DFT results

When Hf2Rh4NiPd [Cmmm] is calculated with GGA-PBEsol, the average volume per atom is 14.5 Å^3/atom.

We ran TASK on AgCd2InSe4 [Cm] and found that its calculated smallest direct gap is 0.831 eV.